Computed values

Within transition-state theory on rev-vdW-DF2//r2SCAN+rVV10, the reaction [C4H9O3P]H* + Ru(EtCp)2 → [C4H9O3P]Ru(EtCp)* + EtCpH (Ru(EtCp)2 = bis(ethylcyclopentadienyl)ruthenium) at a full inhibitor layer of butylphosphonic acid (bound by BuPO3H2 → PC4H10O3* + ½ H2; 5.9 per nm²) on bare Mo(110) (1.54 nm² cell, gas at 10 Pa) (remark: not checked against measurements; a structure isn't fully relaxed; from a constrained structure, not a true saddle; the final products' energy is unknown; with estimated vibrations) is found to have a log₁₀ of the net reaction rate per surface site (s⁻¹) at 150 °C, side reactions ignored of -90.7, a log₁₀ of the net reaction rate per surface site (s⁻¹) at 250 °C, side reactions ignored of -73.7 and a log₁₀ of the net reaction rate per surface site (s⁻¹) at 350 °C, side reactions ignored of -62.1.

NiLuB4 (No. 55) (r2SCAN-optimized geometry with lattice parameters c < a < b) was studied in r2SCAN with spin–orbit coupling, where its ballistic conductance per unit area across the (111) plane equals 0.535 ×10¹⁵ S/m².

CH3CH(CH3)NCHCHNH(ads) → CH3CH(CH3)NCHCHN(ads) + H(ads) on NiSi(111) with mixed Ni/Si termination was studied in harmonic transition-state theory on rev-vdW-DF2 (remark: this method missed its lab check on barriers), where its 300 °C reverse rate constant per site at unit coverages, log10(k/s⁻¹) equals 3.9 and its log10 γ at 300 °C, γ = reaction probability per gas-surface collision equals 0.0.

The hydrogen-tin pair (H_i–Sn_Si) in low quartz (silica) (charge +1, C1 symmetry, atom: the defect's H, with 1 O as neighbours) was studied in r²SCAN, where its Einstein wavenumber ν̃_E in the stiffest direction with the remaining atoms held fixed equals 3215 1/cm, its middle principal Einstein frequency of the atom with the rest of the lattice held fixed equals 1188 1/cm and its Einstein-oscillator wavenumber ν̃_E for one atom vibrating along its axis of smallest force constant in an otherwise rigid lattice equals 622 1/cm.

Within scalar-relativistic MP2, an isolated system of one neutral nitrogen atom and one neutral manganese atom (lowest-energy state found, with respect to the isolated atoms) (remark: not checked against measurements) is found to have an interaction energy at a separation of 0.4 Å of 733.1 eV, an interaction energy at a separation of 0.45 Å of 532.6 eV, an interaction energy at a separation of 0.5 Å of 385.9 eV, an interaction energy at a separation of 0.6 Å of 200.7 eV, an interaction energy at a separation of 0.7 Å of 104.0 eV and an interaction energy at a separation of 0.8 Å of 55.26 eV.

Within r2SCAN+rVV10, a C atom (bonded to 3 H and C) of intact adsorbed MeCHO on hydroxylated monoclinic HfO2 (-111) facet with 2.3 terminal OH and 2.3 μ-OH groups per nm² (coverage 0.76 × 10¹⁴ cm⁻²) (remark: a bond of the surface opens) is found to have a minimum C–H bond length of 1.09 Å, a C-H bond length (max) of 1.10 Å, a C–C bond length of 1.51 Å and a height h above the top non-H atom of the adsorbate-free slab of 1.3 Å.

interstitial F in amorphous InGaZnO4 of low density (5.24 g/cm³) (at a site where it rests at charge -1 as a fluoride ion, with F bonded to Zn at 1.96 Å, Zn at 2.07 Å, Fermi level at the conduction band minimum, against ½F2) was studied in HSE06 (remark: a learned potential made the glass; not checked against measurements; one site in one model), where its E_form, charge state -1 equals -3.43 eV.

Ru (P63/mmc) (under a constant hydrostatic pressure of 4 GPa, in tension along [2-1-10], other stresses relaxed, stress and strain counted from the hydrostatic state) was studied in RPBE (remark: not checked against measurements), where its tensile σ_ideal (first true-stress peak) equals 29.0 GPa and its ε_eng at peak tensile stress equals 12.5 %.